Simulation summary

Compound & Space group & Case & Method & Remark & Result \\
\hline
NaTaF$_6$ (sodium tantalum fluoride) & R-3m, #166 & - & PBEsol & - & formation energy -3.06 eV per atom \\
Pb$_3$CdSe$_2$Te$_2$ & R-3m, #166 & - & r²SCAN & - & volume 30.2 Å³ per atom \\
SrMg3PbN4 & P1 & Cm order with 36% unlike pairs & RPA@r2SCAN & doubtful: a label or description may not fit the structure that was computed & energy relative to the Cm order with 46% unlike pairs -0.134 meV/atom \\
YCrFeCoC & Pmmm, #47 & -4.5% (001) biaxial strain & LDA & - & net magnetic moment 0.00 μB per atom \\